Computed values

LC-ωPBE-D3(BJ)/SMD//B3LYP-D4 run on breaking of the silicon-silicon bond in SiH(SiH3)2-SiH3 (a molecular model of silicon) by the F⁻ ion in water, A-type (associative) path, +1 explicit H2O, 1 M etchant (remark: this method missed its lab check; no saddle was found, so a constrained structure stands in for it; with so few waters the separated reactants lie too high, so the etchant seems too reactive) finished: Gibbs energy of the first transition state relative to the separated reactants (Si-F forms, 25 °C) = 32.9 kJ/mol
ωB97M-V/SMD//B3LYP-D4 run on the aqueous cleavage of the Si-Si bond of Si(SiH3)F2-SiH3 (a cluster model of silicon) by HF2⁻, 1 further explicit water, etchant at 1 mol/L, associative path (remark: this method missed its lab check; no saddle was found, so a constrained structure stands in for it; in ωB97M-V/SMD it lies below a neighboring minimum, so is no barrier from that side; with so few waters the separated reactants lie too high, so the etchant seems too reactive) finished: Gibbs energy of the first transition state relative to the separated reactants (Si-F forms and H transfer, 25 °C) = 26.7 kJ/mol